Computed values

Crystal  Case  Theory  Calculated widest gap near the Fermi level [eV]  Calculated gap between filled and empty levels [eV]
Zn2CdSe3  neutral Zn antisite on the Cd site (ZnCd) in a sheet, simulation box of 36 atoms  PBEsol  2.115  2.115